First-principles data

| compound | space group | functional | shear modulus of elasticity [GPa] | E [GPa] |
|---|---|---|---|---|
| α-O2Pb | Pbcn | r²SCAN | 46 | 123 |
| Ti2NbAl5 | I4/mmm | r²SCAN | 83 | 204 |